Calculated properties

At the HSE06 hybrid DFT level, a neutral Cu vacancy defect in intermetallic PdAu₃Cu₂In₃ [No. 189] (vs. pure elements, 27 atoms/cell) (remark: doubtful: it includes the strain energy of another functional's geometry) shows a formation enthalpy of 0.04 eV. According to r²SCAN+D3(BJ), a neutral Te vacancy defect (3-fold site) in beta-TeI [No. 12] (supercell of 24 atoms) has an average nearest-neighbor outward relaxation at the defect site of -0.596 Å and a max. displacement of host atoms of 1.993 Å. At the r2SCAN meta-GGA level, the intermetallic Fe₂Ir (0 0 1) surface [No. 12] (film 5.8 angstroms in thickness) shows a surface energy of 2.61 J/m2. At the HSE06 hybrid DFT level, the (0 1 0) facet of indium bismuth telluride In₃BiTe [No. 11] (film 7.1 angstroms in thickness) (remark: doubtful) shows a workfunction of 3.79 eV. At the SevenNet-l3i5 (machine-learned potential) level, the (112̄0) facet of calcium niobium boride CaNbB₄ [No. 191] (film 9.3 angstroms in thickness) shows a surface energy of 1.73 J/m2. At the DFT (PBEsol) level, Hg incorporated on the Al sublattice (site 3 of 3) in intermetallic La₂CoAl₈ [No. 65] (1 of 24 replaced) shows an energy of substitution of 0.54 eV. According to HSE06 hybrid DFT, the lanthanum rhodium zinc silicide LaRh₂ZnSi [No. 129] has a density of electronic states g(E) within roughly 0.4 eV on either side of the Fermi level of 0.329 states/eV per atom. As measured, TiO2 (rutile, P42/mnm) has a formation enthalpy of -218 kcal/mol (298 K). At the DFT (PBEsol) level, baddeleyite-type TiO₂ shows a formation energy from the elements of -3.09 eV/atom. According to rMS-RPBEl, ordered Cs₀.₅Rb₀.₅Na₂As₀.₅P₀.₅ [No. 5] (remark: doubtful: it includes the strain energy of another functional's geometry) has a mixing energy relative to CsRbNa₄As₂ and CsRbNa₄P₂ in the Pmm2 structure of -0.001 meV atom⁻¹. At the DFT (PBEsol) level, Bi incorporated on the Si sublattice in Heusler MnFe₂Si (1 of 8 replaced) shows a density of electronic states g(E) within roughly 0.4 eV on either side of the Fermi level of 0.813 states/eV per atom, a spin polarization P close to the Fermi level of 79.05 %, a total spin moment per cell of 25.02 μ_B and a largest single-site spin moment (m_max) of 2.525 μ_B. At the SCAN+rVV10 level, the (10-10) surface of Y3PTe2 [P-3m1] (3.6 Å film) (remark: doubtful) shows a density of electronic states g(E) within roughly 0.2 eV on either side of the Fermi level of 0.648 states/eV per atom. According to PET-MAD-S 1.6 (machine-learned potential), a neutral interstitial Ne atom in intermetallic BaNi₃Zn₂ [No. 191] (vs. pure elements, 36 atoms/cell) has a formation enthalpy of 1.80 eV. At the HSE06 hybrid DFT level, a neutral Sb vacancy defect (site 2 of 3) in ordered GaP₀.₅Sb₀.₅ [No. 1] (vs. pure elements, 24 atoms/cell) (remark: doubtful: it includes the strain energy of another functional's geometry) shows a formation enthalpy of 2.77 eV. According to PET-MAD-S 1.6 (machine-learned potential), KHBr₂ [No. 140] has a mean atomic volume of 27.7 Å^3/atom. At the r2SCAN meta-GGA level, the (1 1 0) facet of gold tin antimonide AuSnSb₂ [No. 122] (film 4.5 angstroms in thickness) shows a density of electronic states g(E) within roughly 0.2 eV on either side of the Fermi level of 0.623 states/eV per atom. At the HSE06 hybrid DFT level, the (0 1 0) facet of cobalt manganese sulfide CoMnS₃ [No. 11] (film 8.2 angstroms in thickness) shows a density of electronic states g(E) within roughly 0.2 eV on either side of the Fermi level of 0.155 states/eV per atom, a spin polarization P close to the Fermi level of 99.92 % and a largest single-site spin moment (m_max) of 3.339 μ_B. At the vdW-DF-C09 level, Ta incorporated on the Sn sublattice in pyrite-type SnO₂ (1 of 8 replaced) shows an energy of substitution of -3.80 eV. According to BLYP, the intermetallic Mg₆Pt₅Ag (0 0 1) surface [No. 10] (film 20.5 angstroms in thickness) has a density of electronic states g(E) within roughly 0.2 eV on either side of the Fermi level of 0.282 states/eV per atom. According to DFT (PBEsol), the L1₂-ordered Pd₃Ag (1 1 1) surface (film 11.3 angstroms in thickness) has a workfunction of 5.22 eV. According to DFT (PBEsol), As incorporated on the Te sublattice (site 2 of 4) in thallium tin telluride Tl₂SnTe₅ [No. 69] (1 of 20 replaced) has a unit-cell edge length c of 14.90 Å, a mean distance between the dopant and its 4 nearest neighbours of 2.839 Å and a ΔV_atom/V_atom of -1.255 %. According to DFT (PBEsol), Co3Ga4 [R-3m] (remark: without LO-TO splitting) has a maximum zone-center phonon frequency (no LO-TO splitting) of 269 cm⁻¹. At the DFT (PBEsol) level, a neutral Pt vacancy defect (next to 2 Au and 10 Pt) in intermetallic Pt₈Au [No. 139] (supercell of 27 atoms) shows a density of electronic states g(E) within roughly 0.4 eV on either side of the Fermi level of 1.408 states/eV per atom. According to HSE06 hybrid DFT, the intermetallic Ca₃Pd₂Ag (1 1 0) surface [No. 123] (film 5.0 angstroms in thickness) has a calculated band gap E_g of 0.00 eV. According to HSE06 hybrid DFT, the intermetallic Ag₄CuIn (112̄0) surface [No. 156] (film 7.3 angstroms in thickness) has a calculated band gap E_g of 0.00 eV. According to r2SCAN meta-GGA, the (010) surface of Sr2ZrO4 [Pbam] (15.3 Å film) has an E_vac − E_VBM of 4.48 eV. According to HSE06 hybrid DFT, Mg₄SnSe₃Te₂ [No. 8] has a calculated band gap E_g of 0.83 eV. At the DFT (PBEsol) level, the intermetallic Ru₅Co₃ (112̄0) surface [No. 156] (film 6.6 angstroms in thickness) shows a workfunction of 4.57 eV. According to PET-MAD-S 1.6 (machine-learned potential), Au incorporated on the Ag sublattice in intermetallic Mo₇Ag [No. 12] (1 of 4 replaced) has an energy of substitution of -0.81 eV. At the SevenNet-0 (machine-learned potential) level, intermetallic Ni₄ZnAl₃ [No. 123] (remark: without LO-TO splitting) shows a maximum zone-center phonon frequency (no LO-TO splitting) of 327 cm⁻¹. At the r²SCAN+D3(BJ) level, a free-standing 2D crystal of CaHI [No. 129] (3-layer) shows a cleaving energy of 0.25 J/m2. At the r²SCAN-L level, a neutral Pt-on-Pd antisite in MnPt4PdAs [P4/mmm] (28-atom cell) shows a density of electronic states g(E) within roughly 0.4 eV on either side of the Fermi level of 0.418 states/eV per atom, a spin polarization P close to the Fermi level of 26.92 %, a total spin moment per cell of 18.41 μ_B and a largest single-site spin moment (m_max) of 4.063 μ_B. At the HISS level, the intermetallic Ag₂CuAl₂ (101̄1) surface [No. 166] (film 4.9 angstroms in thickness) shows a workfunction of 4.31 eV.